We ran r2SCAN on rhombohedral LiOsF₆ (lithium osmium fluoride) (space group R3̄) and found that its paramagnetic Curie temperature θ_p is -11 K.

We ran r2SCAN+U on monoclinic NiFe₂(PO₄)₂ (space group P2₁) and found that its paramagnetic Curie temperature θ_p is -34 K.

When monoclinic RbCoTiSe₃ (rubidium cobalt titanium selenide) (space group P2₁/m) is calculated with r2SCAN, the paramagnetic Curie temperature θ_p is -244 K.

When Cd2MnS3 (space group Cm) is calculated with r2SCAN, the paramagnetic Curie temperature θ_p is -310 K.